Calculated properties

Task: estimate the r2SCAN meta-GGA result for MnSc<sub>15</sub>C<sub>8</sub> [P3m1, trigonal].
Answer: maximum local magnetic moment 3.47 Bohr magnetons, magnetic polarization J 0.10 T, magnitude of the spin polarization at the Fermi level 45 % and energy by which FM order is favored over the best competing order 21 meV per magnetic atom